Ga2AlAsSb2 in I-4m2, under uniaxial strain of -3% in the [110] direction, other dimensions fixed by r2SCAN => density of states within about 0.2 eV of the Fermi level 0.346 states/eV per atom
PtCu3 intermetallic in R-3m by HSE12s => density of states within about 0.2 eV of the Fermi level 0.243 states/eV per atom, mean Fermi velocity 11.77 10⁵ m/s
Mg2Li in C2/c by HISS => density of states within about 0.2 eV of the Fermi level 0.360 states/eV per atom
Ga2AlBSb4 in P3m1, +1% (0001) biaxial strain by r2SCAN => density of states within about 0.2 eV of the Fermi level 0.035 states/eV per atom, energy relative to the unstrained cell 2.180 meV/atom, mean in-plane stress, positive in tension 1.311 GPa
Nb5W intermetallic in Cmmm by PBEsol => density of states within about 0.2 eV of the Fermi level 1.224 states/eV per atom
dinickel boride in P63/mmc, in the Pt2B lattice by SCAN => density of states within about 0.2 eV of the Fermi level 0.650 states/eV per atom
TiCr5 intermetallic in C2/m, -0.8% (010) biaxial strain by TASK => density of states within about 0.2 eV of the Fermi level 0.584 states/eV per atom
Au2Ag3 intermetallic in R-3m by LDA => density of states within about 0.2 eV of the Fermi level 0.270 states/eV per atom
NbRh intermetallic in P2/m by optB86b-vdW => density of states within about 0.2 eV of the Fermi level 1.005 states/eV per atom
HfIrRhNi intermetallic in Pmmm by r2SCAN+rVV10 => density of states within about 0.2 eV of the Fermi level 0.824 states/eV per atom, mean Fermi velocity 3.682 10⁵ m/s
Zr4RuCu intermetallic in Cmmm by HISS => density of states within about 0.2 eV of the Fermi level 0.492 states/eV per atom
HfTiSe2Te2 in P3m1, -1% biaxial strain in the (0001) plane by r2SCAN+rVV10 => density of states within about 0.2 eV of the Fermi level 0.280 states/eV per atom, energy relative to the unstrained cell 1.905 meV/atom, mean in-plane stress, positive in tension -1.072 GPa
NbSi3C4 in P3m1 by optB88-vdW => density of states within about 0.2 eV of the Fermi level 0.319 states/eV per atom
ZrCoNi4 intermetallic in F-43m, under 2.5 GPa by PBEsol => density of states within about 0.2 eV of the Fermi level 1.245 states/eV per atom, spin polarisation near the Fermi level -54.36 %, largest spin moment on one atom 1.571 μB
omega-phase titanium, +2.4% uniaxial deformation along [1-100] by vdW-DF-cx (remark: doubtful: the average over energy may be far from the value at the Fermi level itself, and can even change the other way) => density of states within about 0.2 eV of the Fermi level 1.025 states/eV per atom
Ge6SiC in R3m, -0.5% uniaxial deformation along [0001] by LDA => density of states within about 0.2 eV of the Fermi level 0.062 states/eV per atom, energy relative to the unstrained cell 0.291 meV/atom, uniaxial stress, positive in tension -0.988 GPa
LaAuZnGa2 intermetallic in I-4m2 by vdW-DF3-opt1 => density of states within about 0.2 eV of the Fermi level 0.360 states/eV per atom
Au2Ga intermetallic in P63/mmc by PBEsol => density of states within about 0.2 eV of the Fermi level 0.300 states/eV per atom, elastic constant C11 99.88 GPa, elastic constant C12 108.5 GPa, elastic constant C13 116.0 GPa, elastic constant C33 197.0 GPa, elastic constant C44 69.08 GPa
SrNbO3 in I4/mcm by HSE06 => density of states within about 0.2 eV of the Fermi level 0.231 states/eV per atom
ScZrS (scandium zirconium sulfide) in P4/nmm by r2SCAN (remark: doubtful: the cell may not be fully relaxed) => density of states within about 0.2 eV of the Fermi level 0.622 states/eV per atom, Drude plasma energy (mean over directions) 3.433 eV, Drude plasma energy (in the basal plane) 4.001 eV, Drude plasma energy (along c) 1.829 eV, resistivity times mean free path, ρλ (mean over directions) 17.55 10⁻¹⁶ Ω m², resistivity times mean free path, ρλ (in the basal plane) 13.04 10⁻¹⁶ Ω m²
Sc2GeSe in P63/mmc, in the Sc2GeTe lattice by AM05 => density of states within about 0.2 eV of the Fermi level 0.214 states/eV per atom
Ta2N in P63/mmc, on the lattice of Re2N by HSEsol => density of states within about 0.2 eV of the Fermi level 0.336 states/eV per atom
Ti4NiAg in Cmmm by HISS+SOC => density of states within about 0.2 eV of the Fermi level 0.391 states/eV per atom
In3AlSb2As2 in R3m, -1.2% (0001) biaxial strain by r2SCAN => density of states within about 0.2 eV of the Fermi level 0.026 states/eV per atom, energy relative to the unstrained cell 2.963 meV/atom, mean in-plane stress, positive in tension -1.332 GPa